Calculated properties

| formula | case | functional | remark | ΔEB(Ga 1s, initial state) with respect to the pristine-film Ga average [eV] | initial-state Ga 1s core-level shift (CLS) from the same atom's binding energy in the pristine structure [eV] |
|---|---|---|---|---|---|
| InGaZnO4 (amorphous, quench rate = 270 K/ps) | Ga atom (bonded to 4 O; 3.35 Å from the defect) at an O vacancy (charge +2; the missing O was bonded to 2 In, 1 Ga and 1 Zn; nearest metals In at 2.3 Å, Zn at 2.5 Å, In at 3.0 Å, Ga at 3.3 Å and Ga at 3.4 Å) | DFT (r2SCAN) | not checked against measurements; a learned potential made the glass; includes a lasting rearrangement of the glass; without the cell's charged background, about 0.2 eV higher per unit of positive charge; with the core hole its sign may differ | 0.13 | 0.04 |
| Ga2O3 (amorphous) | Ga atom (bonded to 5 O; 3.86 Å from the defect) at an O vacancy (charge 0; the missing O was bonded to 3 Ga; nearest metals Ga at 1.6 Å, Ga at 1.6 Å, Ga at 3.0 Å, Ga at 3.1 Å and Ga at 3.8 Å) | DFT (r2SCAN) | not checked against measurements; a learned potential made the glass; with the core hole its sign may differ | -0.36 | -0.09 |